Na3TaTe4 (P-43m, cubic) was studied in r2SCAN+rVV10, for its lowest face, where its E_surf equals 0.18 J m⁻² and its ionisation potential (IP) of the facet equals 3.93 eV.